Formula	Space group	System	Theory	Remark	Result
monoclinic NaIn2GaI4	P2/m	+0.75% axial strain in the [001] direction	r2SCAN meta-GGA	-	maximum first-shell bond length around indium 3.506 Å; mean lateral strain ε_lat -0.292 %
cubic KAg2AlF6	Fm-3m	-	TPSS	doubtful: it includes the strain energy of another functional's geometry	formation energy from the elements -2.25 eV atom⁻¹
rhombohedral RaSrF2	R-3m	-	PET-MAD-S 1.6 (machine-learned potential)	-	lowest zone-centre optic mode frequency (negative when imaginary) 68.36 cm-1
trigonal CaInVF6	P312	-0.75% axial strain in the [0001] direction	HSE06 hybrid DFT	-	unit-cell edge length a 5.734 Å; ρ 3.218 g cm⁻³; average nearest-neighbor distance 2.081 Å; distance from calcium to the closest atom in its first coordination shell 2.269 Å; maximum first-shell bond length around calcium 2.269 Å; mean lateral strain ε_lat 0.134 %
orthorhombic Mg5Y	Cmmm	-	r2SCAN meta-GGA	without LO-TO splitting	highest optical phonon frequency at Γ 244 cm-1
trigonal Hf2Ru	P-3m1	-	DFT-LDA	-	N(E) within ~0.2 eV of EF 1.209 states/eV per atom
MgLaCuP2	P3m1	-	PET-MAD-S 1.6+D3(BJ) (machine-learned potential)	-	B0 79 GPa
cubic Co2AlSi	Fm-3m	biaxial ε∥ = -0.8%, (110) plane	r2SCAN meta-GGA	-	N(E) within ~0.2 eV of EF 0.251 states/eV per atom; average vF 7.136 10⁵ m/s; DOS spin polarization near EF 56.26 %; largest local spin magnetic moment μ_spin 0.729 μB; strain energy Es 1.926 meV/atom; half-trace of the in-plane stress tensor (compression negative) -3.681 GPa